Within SevenNet-0 (machine-learned potential), Ir₂PtNiSi₄ (No. 6) ([001] axis strained uniaxially by +3%) is found to have a cell volume per atom of 14.3 Å³ per atom.